Calculated properties

r2SCAN+U gives Mg<sub>30</sub>NiO<sub>32</sub>V [P4/mmm, No. 123] a B/G ratio of 1.27, a speed of sound (longitudinal) of 9.60 km/s, a shear-wave speed c<sub>s</sub> of 5.95 km/s, an average acoustic velocity of 6.56 km/s, a T<sub>D</sub> of 929 K and a lower limit of lattice thermal conductivity of 2.7 W/mK.